First-principles data

Ag₂CaF₈Zn in C2/m, (010)-oriented surface, t_film = 10.3 Å
functional: HSE06
work function: 7.68 eV

C₆Mo₂Ti₃W in C2/m, (100)-oriented surface, t_film = 9.2 Å
functional: r²SCAN
work function: 3.92 eV

GaPt₄Zn₃ in I4/mmm, (100)-oriented surface, t_film = 6.0 Å
functional: HSE06
work function: 4.60 eV

CoY₂Zn in P4/mmm, (110)-oriented surface, t_film = 4.8 Å
functional: HSEsol
remark: doubtful
work function: 3.22 eV

cobalt monosilicide in Pnma, (100)-oriented surface, t_film = 10.6 Å
functional: HSE06
work function: 5.07 eV
experimental value: CoSi (P213): work function 4.87 eV (polycrystal)

Pd2Sn in P-62m, (10-10) surface, 12.8 Å film
functional: BEEF-vdW
work function: 4.79 eV

Mo₅Ta₃ in I4mm, (100)-oriented surface, t_film = 6.7 Å
functional: r²SCAN
work function: 4.68 eV

BaLa₅Sb₆ in C2/m, (010)-oriented surface, t_film = 6.9 Å
functional: PBEsol
work function: 3.75 eV

Y4N3 in I4/mmm, (100) surface, 7.3 Å film
functional: r²SCAN
work function: 2.12 eV

Au₄GaSb₂Sn in I4/mmm, (100)-oriented surface, t_film = 11.2 Å
functional: PBEsol
work function: 4.51 eV

CaPd₂Sn in Pmmn, (001)-oriented surface, t_film = 10.6 Å
functional: r2SCAN+D3(BJ)
work function: 2.90 eV

Ag₃La₅ in P4/mmm, (110)-oriented surface, t_film = 8.0 Å
functional: HSE06
work function: 2.80 eV

CN₂NbTi₂ in I4mm, (110)-oriented surface, t_film = 6.4 Å
functional: HSE06
work function: 2.90 eV

CoGe₂La in Cmcm, (001)-oriented surface, t_film = 8.4 Å
functional: HSE06
work function: 4.02 eV

Hf₂RuSi₂ in P4/mbm, (100)-oriented surface, t_film = 12.5 Å
functional: TM
work function: 4.18 eV

Ir₂RuW₃ in P4/mmm, (101)-oriented surface, t_film = 10.7 Å
functional: HISS
work function: 4.62 eV